First-principles data

calcium and vanadium co-doped AlN, hexagonal BN-like polymorph with planarity enforced, 4.17% and 2.08% of cation sites respectively, stress-free, one quasi-random Al45Ca2VN48 cell / r2SCAN+rVV10 / mean Bader charge of Al: 2.52 e / mean Bader charge of Ca: 1.38 e / mean Bader charge of V: 2.03 e / mean Bader charge of N: -2.46 e
cubic Cu$_3$Pd (No. 221), γ-line for a rigid shift of 1/2[110] on the (001) plane, between atomic planes 1.84 Å apart / RPBE on r2SCAN geometries (remark: not checked against measurements) / unstable stacking fault energy (relaxed only along the normal): 698 mJ/m² / fault energy after the whole slip (relaxed only along the normal): -34.4 mJ/m²